According to transition-state theory on ωB97M-V//r²SCAN+rVV10, the reaction Mo(CO)6 → Mo(CO)5* + CO on amorphous SiO2 slab terminated by 4.1 F per nm² (supercell area 1.45 nm², p_gas = 10 Pa) (remark: r2SCAN+rVV10 missed its lab check on sticking probabilities; one patch of a glass that a learned potential made; the saddle may be that of another motion; the slab has a lower form) has a log10 of net reaction events per site per second at 150 °C, disregarding competing reactions of -9.2, a log10 of net reaction events per site per second at 250 °C, disregarding competing reactions of -7.2, a log10 of net reaction events per site per second at 350 °C, disregarding competing reactions of -5.9 and a log10 of net reaction events per site per second at 450 °C, disregarding competing reactions of -4.9.

At the transition-state theory on rev-vdW-DF2//r²SCAN+rVV10 level, the reaction AlMe3 → AlMe2* + Me* (AlMe3 = trimethylaluminium) on a-Al2O3 with an OH site density of 7.2 sites/nm² (supercell area 1.11 nm², p_gas = 10 Pa) (remark: this method missed its lab check on sticking probabilities; includes a surface proton's move; one patch of a glass that a learned potential made; other bonds change too; the product can fall back, so it assumes a further step that takes 1 s; the slab has a lower form; with estimated vibrations) shows a log10 of net reaction events per site per second at 150 °C, disregarding competing reactions of 0.7, a log10 of net reaction events per site per second at 250 °C, disregarding competing reactions of 0.0, a log10 of net reaction events per site per second at 350 °C, disregarding competing reactions of -2.3 and a log10 of net reaction events per site per second at 450 °C, disregarding competing reactions of -4.1.

At the transition-state theory on r²SCAN+rVV10 level, the reaction Hf(NMe2)4 → C8H23HfN4* + H* (by C-H scission; Hf(NMe2)4 = tetrakis(dimethylamido)hafnium) at a full inhibitor layer of (dimethylamino)trimethylsilane (bound by SiMe3(NMe2) → SiC5H14N* + ½ H2; 2.0 per nm²) on clean (110) facet of W (supercell area 1.48 nm², p_gas = 10 Pa) (remark: not checked against measurements; an unconfirmed saddle; assumes that the H is carried off; the inhibitors move aside, over an unknown barrier; with estimated vibrations) shows a log10 of net reaction events per site per second at 150 °C, disregarding competing reactions of -7.4, a log10 of net reaction events per site per second at 250 °C, disregarding competing reactions of -7.3 and a log10 of net reaction events per site per second at 350 °C, disregarding competing reactions of -7.2.

According to transition-state theory on rev-vdW-DF2//r²SCAN+rVV10, the reaction MoO2Cl2 → MoO2Cl* + Cl* on bare Ru(10-10) (0.92 nm² cell, gas at 10 Pa) (remark: this method missed its lab check on sticking probabilities; its electronic state is in doubt; no saddle was found; r2SCAN+rVV10's magnetism here may be an artefact; the path is probably at a poor site; the product can fall back, so it assumes a further step that takes 1 s) has a log10 of net reaction events per site per second at 150 °C, disregarding competing reactions of -4.3, a log10 of net reaction events per site per second at 250 °C, disregarding competing reactions of -3.4, a log10 of net reaction events per site per second at 350 °C, disregarding competing reactions of -2.8 and a log10 of net reaction events per site per second at 450 °C, disregarding competing reactions of -2.4.

According to transition-state theory on rev-vdW-DF2//r²SCAN+rVV10, the reaction Ta(NMe2)5 → C10H29N5Ta* + H* (by C-H scission; Ta(NMe2)5 = pentakis(dimethylamido)tantalum) at a full inhibitor layer of acetylacetone (enol) (bound by Hacac → C5H7O2* + ½ H2; 2.7 per nm²) on clean (111) facet of Cu (supercell area 1.48 nm², p_gas = 10 Pa) (remark: not checked against measurements; a product has no bond to the surface, and might desorb; an unconfirmed saddle; assumes that the H is carried off; the inhibitors move aside, over an unknown barrier; with estimated vibrations) has a log10 of net reaction events per site per second at 150 °C, disregarding competing reactions of -12.3, a log10 of net reaction events per site per second at 250 °C, disregarding competing reactions of -10.3 and a log10 of net reaction events per site per second at 350 °C, disregarding competing reactions of -8.9.

According to transition-state theory on rev-vdW-DF2//r²SCAN+rVV10, the reaction [C5H7O2]* + MoO2Cl2 → Cl* + [C5H7O2]MoO2Cl at a full inhibitor layer of acetylacetone (enol) (bound by Hacac + NH2* → C5H7O2* + NH3; 3.4 per nm²) on amorphous Si3N4 surface with 4.3 NH2 nm⁻² and 4.3 NH nm⁻² (supercell area 1.16 nm², p_gas = 10 Pa) (remark: not checked against measurements; a higher saddle may lie on the way; its edge-sharing tetrahedra may be unusually reactive; one patch of a glass that a learned potential made; the slab has a lower form; with estimated vibrations) has a log10 of net reaction events per site per second at 250 °C, disregarding competing reactions of -25.9, a log10 of net reaction events per site per second at 400 °C, disregarding competing reactions of -20.2 and a log10 of net reaction events per site per second at 550 °C, disregarding competing reactions of -16.5.

At the transition-state theory on optB88-vdW//r²SCAN+rVV10 level, the reaction C4H9S* + H2O → BuSH + OH* at a full inhibitor layer of butanethiol (bound by BuSH + OH* → C4H9S* + H2O; 3.0 per nm²) on hydroxylated m-ZrO2(-111) with 4.5 bridging OH/nm² (supercell area 1.33 nm², p_gas = 10 Pa) (remark: r2SCAN+rVV10 missed its lab check on layers' densities and losses; the loss may only thin the layer) shows a log10 of net reaction events per site per second at 150 °C, disregarding competing reactions of -1.0, a log10 of net reaction events per site per second at 250 °C, disregarding competing reactions of 0.4, a log10 of net reaction events per site per second at 350 °C, disregarding competing reactions of 1.3 and a log10 of net reaction events per site per second at 450 °C, disregarding competing reactions of 1.9.

According to transition-state theory on optB88-vdW//r²SCAN+rVV10, the reaction HfCl4 → HfCl4* (between the inhibitors) at a full inhibitor layer of 3-hexyne (bound by hexyne + H* → C6H11*; 2.7 per nm²) on amorphous TiO2 with 4.1 OH per nm² (1.46 nm² cell, gas at 10 Pa) (remark: not checked against measurements; a lower path may exist; from a constrained structure, not a true saddle; one patch of a glass that a learned potential made; the top may be a constrained point on the way into the layer; with estimated vibrations) has a log10 of net reaction events per site per second at 150 °C, disregarding competing reactions of -5.3, a log10 of net reaction events per site per second at 250 °C, disregarding competing reactions of -1.7 and a log10 of net reaction events per site per second at 350 °C, disregarding competing reactions of 0.3.

At the transition-state theory on optB88-vdW//r²SCAN+rVV10 level, the reaction O-H* + PH3 → O-PH2* + H2 on a-HfO2 with an OH site density of 6.7 sites/nm² (supercell area 1.19 nm², p_gas = 10 Pa) (remark: r2SCAN+rVV10 missed its lab check on sticking probabilities; a lower path may exist; one patch of a glass that a learned potential made; with estimated vibrations) shows a log10 of net reaction events per site per second at 150 °C, disregarding competing reactions of -21.5, a log10 of net reaction events per site per second at 250 °C, disregarding competing reactions of -17.2, a log10 of net reaction events per site per second at 350 °C, disregarding competing reactions of -14.3 and a log10 of net reaction events per site per second at 450 °C, disregarding competing reactions of -12.1.

At the transition-state theory on r²SCAN+rVV10 level, the reaction O-H* + Ru(EtCp)2 → O-Ru(EtCp)* + EtCpH (Ru(EtCp)2 = bis(ethylcyclopentadienyl)ruthenium) at a full inhibitor layer of (dimethylamino)trimethylsilane (bound by SiMe3(NMe2) + H* → SiC3H9* + C2H7N; 3.4 per nm²) on a-InGaZnO4 with an OH site density of 6.9 sites/nm² (supercell area 1.16 nm², p_gas = 10 Pa) (remark: not checked against measurements; crowded by its periodic images; from a constrained structure, not a true saddle; one patch of a glass that a learned potential made; the final products' energy is unknown; the slab has a lower form; with estimated vibrations) shows a log10 of net reaction events per site per second at 150 °C, disregarding competing reactions of -54.9, a log10 of net reaction events per site per second at 250 °C, disregarding competing reactions of -44.7 and a log10 of net reaction events per site per second at 350 °C, disregarding competing reactions of -37.8.

At the transition-state theory on rev-vdW-DF2//r²SCAN+rVV10 level, the reaction IiPr → C9H15N2* + H* (by C-H scission, on the surface's metal atoms; IiPr = 1,3-diisopropylimidazol-2-ylidene) on bare TiN(100) slab (supercell area 1.16 nm², p_gas = 10 Pa) (remark: this method missed its lab check on sticking probabilities; assumes that the H is carried off; crowded by its periodic images) shows a log10 of net reaction events per site per second at 150 °C, disregarding competing reactions of -6.0, a log10 of net reaction events per site per second at 250 °C, disregarding competing reactions of -2.6, a log10 of net reaction events per site per second at 350 °C, disregarding competing reactions of -1.9 and a log10 of net reaction events per site per second at 450 °C, disregarding competing reactions of -1.8.

According to transition-state theory on rev-vdW-DF2//r²SCAN+rVV10, the reaction [C3H5O]* + MoCl5 → Cl* + [C3H5O]MoCl4* at a full inhibitor layer of acetone (bound by acetone → C3H5O* + ½ H2; 4.6 per nm²) on clean (110) facet of Mo (supercell area 1.54 nm², p_gas = 10 Pa) (remark: not checked against measurements; each molecule is taken to wait as the bound ion; from a constrained structure, not a true saddle; the adsorbed precursor is ionized, so this holds only at about one per cell; the product can fall back, so it assumes a further step that takes 1 s; the top may be a constrained point on the way into the layer; with estimated vibrations) has a log10 of net reaction events per site per second at 250 °C, disregarding competing reactions of -2.1, a log10 of net reaction events per site per second at 400 °C, disregarding competing reactions of -4.6 and a log10 of net reaction events per site per second at 550 °C, disregarding competing reactions of -6.3.